Compound; Space group; Theory; Result; experiment
Ti6C5; C2/m; r2SCAN meta-GGA; "mass density 4.72 g/cm³; energy relative to competing phases -23 meV/atom; cohesive energy 7.00 eV/atom; Fermi-level density of states 0.27 per eV per atom"; -
MgB4; Pnma; r2SCAN+rVV10; "mass density 2.53 g/cm³; energy relative to competing phases -3 meV/atom; cohesive energy 5.58 eV/atom"; density = 2.495 g/cm³ (pycnometry)